Task: estimate the r²SCAN+U result for a (210)-oriented surface of double perovskite Ba2MgMoO6.
Answer: γ_surf 1.18 J/m²

Q: What does r²SCAN+rVV10 give for the (10-1) surface of Li3Al5Te8 (space group P1)?
A: The γ_surf is 0.40 J/m².

Q: What does r2SCAN give for the (211) surface of Ni2Rh3Pt3 (space group Im-3m)?
A: The γ_surf is 2.16 J/m².

Q: What does r2SCAN give for a (100)-oriented surface of Zn23Cr7HfGeN32 (space group Cm, #8) (no spin) (remark: may be polar)?
A: The γ_surf is 1.40 J/m².